{"formula": "SrLaAgTe2S", "sg": "Cmcm", "xc": "HSE06 + SOC", "undoped Seebeck coefficient α at 600 K (scattering rate ∝ DOS) [uV/K]": -78}